First-principles data

disordered RuO2 layer on Ru(0001), with 3.8 OH per nm² (a model of ruthenium's native oxide) versus amorphous SiO2 with 4.1 OH per nm², initial uptake of tricarbonyl(trimethylenemethane)ruthenium after the inhibitor aniline (100 Pa; a full layer wherever it stays), partial pressure of the precursor: 10 Pa by transition-state theory on r²SCAN+rVV10 (no better than guessing on published processes) (remark: this method missed its lab check on sticking probabilities; first steps on ideal surfaces, not a film's selectivity; one patch of a glass that a learned potential made; the limits are for a further step that takes 1 s or no time; the reference surface relaxed to a lower form; the slab has a lower form; this approach missed its lab check on selectivity; uptake on oxidised Ru may be too low) => lower limit of log10 of the uptake rate on oxidized Ru over that on SiO2 at 250 °C -26.6, lower limit of log10 of the uptake rate on oxidized Ru over that on SiO2 at 350 °C -22.3, upper limit of log10 of the uptake rate on oxidised Ru over that on SiO2 at 250 °C -25.1, upper limit of log10 of the uptake rate on oxidised Ru over that on SiO2 at 350 °C -19.0